Calculations on AsMgPSi (I2₁2₁2₁) with MS2 (remark: doubtful: it includes the strain energy of another functional's geometry) yield a ΔE_mix vs. I-42d MgSiP₂ and I-42d MgSiAs₂ of 5.764 meV atom⁻¹.